Calculated properties

At the r²SCAN level, ZnEuCsO3 (Cmcm) shows a computed energy gap of 0.42 eV.
At the r²SCAN level, ReMnO4 (Cm) shows a computed energy gap of 0.23 eV.